Crystal & Space group & Method & Remark & E_f [eV per atom] \\
\hline
Ca2Fe2Ge2N & C2/m & WC & doubtful: it includes the strain energy of another functional's geometry & -0.71 \\
ordered Ba0.5Sr0.25Ca0.25 & F-43m, no. 216 & DFT (LDA) & doubtful: it includes the strain energy of another functional's geometry & 0.06 \\
A15 SiW3 & - & RPA@r²SCAN & - & -0.01 \\
Ag2Au4CdLi2 & C2/m, no. 12 & DFT-HSE06 & - & -0.29 \\
Sr4CaCdPNBi2 & P4mm & DFT (LDA) & - & -0.99 \\
AsPd2Se & P21/c, no. 14 & MACE-MPA-0 (machine-learned potential) & - & -0.33 \\
ordered Sn2CdTe1.5S1.5 & Amm2, no. 38 & DFT (LDA) & - & -0.40 \\
AgAuBr4Cu4I4 & Imm2, no. 44 & DFT-PBEsol & - & -0.33 \\
WRuB4 & P-6m2 & DFT-HSE06 & doubtful: it includes the strain energy of another functional's geometry & -0.33 \\
In2NO2PZn2 & Pm, no. 6 & SCAN+rVV10 & doubtful: it includes the strain energy of another functional's geometry & -0.78 \\
PtSi2Y3Zn3 & P-62m, no. 189 & r²SCAN+D3(BJ)-ATM & - & -0.85 \\
Mn2PbSn3 & Fmm2, no. 42 & MACE-MPA-0 (machine-learned potential) & - & 0.06 \\